With HSE06 on r2SCAN geometries, we obtain for an In atom (neighbours O at 2.04, 2.11, 2.12, 2.14 and 2.28 Å; nearest metal Zn at 3.04 Å; 2.24 Å from the defect) at an O vacancy with one H 2.7 Å away (charge 0; as H on metal; the missing O was bonded to 2 In and 1 Zn; the metals nearest to the vacant site are In at 1.7 Å, Zn at 2.1 Å, In at 2.2 Å, In at 3.1 Å and Zn at 3.7 Å) in amorphous In-Zn oxide (In:Zn = 1:1) (remark: not checked against measurements; a learned potential made the glass; this method's Ga and In couplings were 30 to 70% too small in two measured radicals; the isotropic part lacks core polarization; this form is never the stable one in HSE06) an a_iso(¹¹⁵In) of 27.0 MHz, a smallest-magnitude eigenvalue of the In-115 hyperfine matrix of 19.1 MHz, an intermediate-magnitude principal value of the ¹¹⁵In hyperfine tensor of 20.0 MHz and a largest-magnitude principal value of the ¹¹⁵In hyperfine tensor of 42.0 MHz.
With LAK on r2SCAN geometries, we obtain for an In atom (neighbours O at 2.09, 2.09, 2.16 and 2.24 Å; H at 2.23 Å; nearest metal Ga at 2.83 Å; 2.1 Å from the defect) at an O vacancy with one H 3.0 Å away (charge 0; as H on metal; the missing O was bonded to 2 In, 1 Ga and 1 Zn; the metals nearest to the vacant site are In at 2.0 Å, In at 2.1 Å, In at 2.5 Å, Zn at 2.6 Å and Ga at 3.2 Å) in a-In–Ga–Zn–O with cation ratio In:Ga:Zn = 3:1:1 (remark: not checked against measurements; a learned potential made the glass; the isotropic part lacks core polarization; this form is never the stable one in HSE06) an a_iso(¹¹⁵In) of 1259 MHz, a smallest-magnitude eigenvalue of the In-115 hyperfine matrix of 1211 MHz, an intermediate-magnitude principal value of the ¹¹⁵In hyperfine tensor of 1213 MHz and a largest-magnitude principal value of the ¹¹⁵In hyperfine tensor of 1354 MHz.
Calculations on an In atom (neighbours O at 2.10, 2.15, 2.21 and 2.58 Å; nearest metal Ga at 2.98 Å; 3.49 Å from the defect) with the most spin in its sphere at an O vacancy holding one H (charge 0; as H on metal; the missing O was bonded to 3 Ga and 1 Zn; nearest metals Ga at 1.7 Å, Ga at 1.9 Å, Ga at 2.5 Å, Zn at 2.7 Å and Ga at 3.6 Å) in a-In–Ga–Zn–O with cation ratio In:Ga:Zn = 1:4:1 with HSE06 on r2SCAN geometries (remark: not checked against measurements; a learned potential made the glass; it may ionize in a larger cell; this method's Ga and In couplings were 30 to 70% too small in two measured radicals; the isotropic part lacks core polarization; this form is never the stable one in HSE06) yield an a_iso(¹¹⁵In) of 6739 MHz, a smallest-magnitude eigenvalue of the In-115 hyperfine matrix of 6666 MHz, an intermediate-magnitude principal value of the ¹¹⁵In hyperfine tensor of 6675 MHz and a largest-magnitude principal value of the ¹¹⁵In hyperfine tensor of 6876 MHz.
With LAK on r2SCAN geometries, we obtain for an In atom (neighbours O at 2.13, 2.14, 2.17, 2.25 and 2.30 Å; H at 1.94 Å; nearest metal In at 3.16 Å; 1.94 Å from the defect) at an O vacancy holding one H (charge 0; as H on metal; the missing O was bonded to 3 In; nearest metals In at 2.0 Å, In at 2.1 Å, Ga at 2.4 Å, In at 2.6 Å and Ga at 3.1 Å) in amorphous In-Ga-Zn oxide (In:Ga:Zn = 2:3:1) (remark: not checked against measurements; a learned potential made the glass; it may ionize in a larger cell; the isotropic part lacks core polarization; this form is never the stable one in HSE06) an a_iso(¹¹⁵In) of 259 MHz, a smallest-magnitude eigenvalue of the In-115 hyperfine matrix of 247 MHz, an intermediate-magnitude principal value of the ¹¹⁵In hyperfine tensor of 248 MHz and a largest-magnitude principal value of the ¹¹⁵In hyperfine tensor of 281 MHz.
With HSE06 on r2SCAN geometries, we obtain for an In atom (neighbours O at 2.08, 2.13, 2.13, 2.22 and 2.39 Å; nearest metal Zn at 3.13 Å; 2.81 Å from the defect) at an O vacancy with one H 3.2 Å away (charge 0; as H on metal; the missing O was bonded to 3 In and 1 Ga; the metals nearest to the vacant site are In at 1.9 Å, Zn at 2.1 Å, In at 2.3 Å, Ga at 3.0 Å and Ga at 3.5 Å) in amorphous InGaZnO4 of low density (5.53 g/cm³) (remark: not checked against measurements; a learned potential made the glass; this method's Ga and In couplings were 30 to 70% too small in two measured radicals; the isotropic part lacks core polarization; this form is never the stable one in HSE06) an a_iso(¹¹⁵In) of 299 MHz, a smallest-magnitude eigenvalue of the In-115 hyperfine matrix of 292 MHz, an intermediate-magnitude principal value of the ¹¹⁵In hyperfine tensor of 293 MHz and a largest-magnitude principal value of the ¹¹⁵In hyperfine tensor of 313 MHz.
Calculations on an In atom (neighbours O at 2.13, 2.14, 2.14, 2.15, 2.21 and 2.45 Å; nearest metal Zn at 3.02 Å; 3.59 Å from the defect) at an O vacancy (charge +1; the missing O was bonded to 3 Ga; nearest metals Ga at 1.8 Å, Ga at 1.9 Å, Ga at 2.2 Å, Zn at 2.8 Å and Ga at 3.5 Å) in amorphous In-Ga-Zn oxide (In:Ga:Zn = 1:2:1) with LAK on r2SCAN geometries (remark: not checked against measurements; a learned potential made the glass; the isotropic part lacks core polarization; this form is never the stable one in HSE06) yield an a_iso(¹¹⁵In) of 50.8 MHz, a smallest-magnitude eigenvalue of the In-115 hyperfine matrix of 47.7 MHz, an intermediate-magnitude principal value of the ¹¹⁵In hyperfine tensor of 48.3 MHz and a largest-magnitude principal value of the ¹¹⁵In hyperfine tensor of 56.5 MHz.
With LAK on r2SCAN geometries, we obtain for an In atom (neighbours O at 2.10, 2.15, 2.16, 2.19, 2.36 and 2.36 Å; nearest metal In at 3.12 Å; 4.72 Å from the defect) at an O vacancy with one H 3.2 Å away (charge 0; as H on metal; the missing O was bonded to 4 In; the metals nearest to the vacant site are In at 1.9 Å, In at 2.0 Å, In at 2.4 Å, In at 3.8 Å and In at 3.8 Å) in amorphous In-Ga oxide (In:Ga = 3:1) (remark: not checked against measurements; a learned potential made the glass; it may ionize in a larger cell; the isotropic part lacks core polarization; this form is never the stable one in HSE06) an a_iso(¹¹⁵In) of 129 MHz, a smallest-magnitude eigenvalue of the In-115 hyperfine matrix of 127 MHz, an intermediate-magnitude principal value of the ¹¹⁵In hyperfine tensor of 127 MHz and a largest-magnitude principal value of the ¹¹⁵In hyperfine tensor of 134 MHz.